DFT results

CdO2 (Pnnm) by DFT-LDA => shear modulus G 37 GPa, tensile modulus 103 GPa
orthorhombic Zn2GeS2 (Imm2) by r²SCAN => shear modulus G 38 GPa, tensile modulus 99 GPa
monoclinic ReDy6O12 (P2_1/c) by r²SCAN => shear modulus G 66 GPa, tensile modulus 174 GPa
cubic Ni13Zn3O16 (Pm-3n) by r2SCAN+U => shear modulus G 101 GPa, tensile modulus 261 GPa
FeIrO2 (R-3m) by r2SCAN+U => shear modulus G 108 GPa, tensile modulus 280 GPa
hexagonal NiHfSi (P-62m) by r²SCAN => shear modulus G 91 GPa, tensile modulus 235 GPa
orthorhombic Al2SrLi (Cmcm) by r2SCAN+rVV10 => shear modulus G 22 GPa, tensile modulus 54 GPa
Be6Al6C3Se5S4 (P1) by r²SCAN => shear modulus G 63 GPa, tensile modulus 156 GPa
tetragonal AlGaSb2 (P-4m2) by r2SCAN+rVV10 => shear modulus G 33 GPa, tensile modulus 84 GPa
hexagonal NbTiB4 (P6/mmm) by GGA-PBEsol => shear modulus G 253 GPa, tensile modulus 585 GPa
hexagonal GaMg6Ge2 (P-62m) by r²SCAN => shear modulus G 29 GPa, tensile modulus 75 GPa
tetragonal BeAg2SiS4 (I-4) by r²SCAN => shear modulus G 23 GPa, tensile modulus 63 GPa
rhombohedral Zr2Hf2AsN4Br2 (R-3m) by r2SCAN+D4 => shear modulus G 28 GPa, tensile modulus 75 GPa
hexagonal Zn3Cu3Nd2Ge3 (P-62m) by r²SCAN => shear modulus G 46 GPa, tensile modulus 117 GPa
O3-TiNaO2 by r²SCAN => shear modulus G 85 GPa, tensile modulus 209 GPa
tetragonal Nb8Zr (I4/mmm) by r²SCAN => shear modulus G 21 GPa, tensile modulus 61 GPa
monoclinic Mg2B2O5 by r²SCAN => shear modulus G 66 GPa, tensile modulus 168 GPa; vs expt.: Mg2B2O5 (phase not stated): Young's modulus = 264.6 GPa (single crystal, whiskers, presumably along whisker axis)
tetragonal Sc4AsSe4 (I4/m) by r²SCAN => shear modulus G 46 GPa, tensile modulus 113 GPa
tetragonal VTi4SiB2 (I4/mcm) by r²SCAN => shear modulus G 100 GPa, tensile modulus 250 GPa
orthorhombic SrTeO3 (Pbca) by r²SCAN => shear modulus G 17 GPa, tensile modulus 44 GPa
tetragonal NH8In8PI10 (P-4) by r2SCAN+rVV10 => shear modulus G 5.9 GPa, tensile modulus 15.7 GPa
orthorhombic InMgBr3 (Pnma) by r2SCAN+rVV10 => shear modulus G 12 GPa, tensile modulus 30 GPa
orthorhombic Sc2Cu3TlS5 (Cmcm) by r²SCAN => shear modulus G 39 GPa, tensile modulus 99 GPa
monoclinic Pt3Mg2O8 (C2/m) by r²SCAN => shear modulus G 53 GPa, tensile modulus 141 GPa